Calculated properties

3C-SiC (space group F-43m), C on Si's site next to O on C's site, 3C polytype, charge +2, C3v symmetry, local vibrational mode: the only one, 2-fold degenerate by DFT (r2SCAN) (remark: may lie within the host's longitudinal optical band) → fraction of the mode's kinetic energy localized on the defect's C atom 0.53, fractional contribution to the mode kinetic energy from one C neighbor 1.52 Å from the defect's C 0.11, fractional contribution to the mode's kinetic energy from one C neighbor 1.53 Å from the defect C (top contributor of 2 such neighbors) 0.11, fraction of the mode's kinetic energy on a C atom 1.53 Å from the defect C (smaller fraction of 2 such atoms) 0.10